{"compound": "HgPbCd2STe3", "space_group": "Pm", "method": "DFT-LDA", "remark": "doubtful: it includes the strain energy of another functional's geometry", "mixing energy relative to Cd3HgSTe3 and Pb3HgSTe3 in the Pm structure [meV/atom]": 26.36}